At the PBEsol level, the band of the rock of CH3 bonded to Si (the 3rd highest in wavenumber of 3 such; one mode per cell) at the reacting site before the step O-SiMe3* + [AlMe2(OiPr)]2 → O-Al2Me3(OiPr)2* + SiMe4 (earlier: SiMe3(NMe2) binds at O-H and loses NMe2 as HNMe2) on (101) surface of α-cristobalite SiO2 with 4.9 Q³ silanols/nm² (in-plane cell area of 1.6 nm²) (remark: not checked against measurements; less sure, as it couples to atoms that were held; rough, from few k-points) shows an absolute IR intensity A per cell (E ∥ surface, both directions summed) of 9.1 km/mol.
According to r²SCAN+rVV10, the band of the torsion of CH3 bonded to Si (one mode per cell) at the reacting site after the step SiMe3(NMe2) → SiMe3* + NMe2* on bare GaN(10-10) (1.0 nm² cell) (remark: not checked against measurements; the product may have lower forms) has an IR band intensity per simulation cell (electric field along the surface normal) of 0.0 km/mol.
At the PBEsol level, the band of the antisymmetric N-H stretch of NH2 bonded to Si (2 modes per cell) at the reacting site before the step N-H* + Hf(NEtMe)4 → N-Hf(NEtMe)3* + HNEtMe on Si(100)-(2×1) surface made up of H–Si–Si–NH2 dimers with all NH2 groups on one side of the row (in-plane cell area of 1.2 nm²) (remark: not checked against measurements; rough, from few k-points) shows an absolute IR intensity A per cell (E ∥ surface, both directions summed) of 130 km/mol.
At the PBEsol level, the band of the bend of NH bonded to two Si (mixed with the antisymmetric Si-N stretch of NH bonded to two Si; one mode per cell) at the reacting site after the step O-H* + SiMe3(NMe2) → O-SiMe3* + HNMe2 on β-Si3N4(0001) with 6.0 OH and 6.0 NH per nm² (1.5 nm² cell) (remark: not checked against measurements; the product may have lower forms; rough, from few k-points) shows an absolute IR intensity A per cell (E ∥ surface, both directions summed) of 270 km/mol.
At the rev-vdW-DF2 level, the band of the bend of GeH bonded to three Ge (2 modes per cell) beside the reacting site before the step SiH2Cl2(g) → SiHCl2* + H* (at two bonded surface atoms (bare Ge and bare Ge)) on Ge(110) slab with H atoms on the remaining surface sites (in-plane cell area of 1.4 nm²) (remark: not checked against measurements) shows an IR band intensity per simulation cell (electric field along the surface normal) of 1.6 km/mol.
At the rev-vdW-DF2 level, the band of the bend of OH bonded to three La (the 3rd highest in wavenumber of 4 such; 2 modes per cell) at the reacting site before the step O-H* + HfCl4 → O-HfCl3* + HCl on hydroxyl-covered (0001) facet of hexagonal-phase La2O3 (10.0 OH/nm²) (in-plane cell area of 1.2 nm²) (remark: not checked against measurements; one of several forms of this termination) shows an IR band intensity per simulation cell (electric field along the surface normal) of 8.2 km/mol.
According to r²SCAN+rVV10, the band of the rock of CH3 bonded to N (the 2nd highest in wavenumber of 4 such; one mode per cell) at the reacting site after the step SiMe3(NMe2) → SiMe3* + NMe2* on bare (10-10) surface of AlN (in-plane cell area of 0.9 nm²) (remark: not checked against measurements; the product may have lower forms) has an IR band intensity per simulation cell (electric field along the surface normal) of 0.9 km/mol.
At the rev-vdW-DF2 level, the band of the twist of NH2 bonded to two Ru (2 modes per cell) at the reacting site after the step N2H4 → NH2* + NH2* (N2H4 dissociates at its N-N bond) on bare ruthenium (0001) substrate (in-plane cell area of 1.0 nm²) (remark: not checked against measurements; the product may have lower forms) shows an IR band intensity per simulation cell (electric field along the surface normal) of 0.0 km/mol.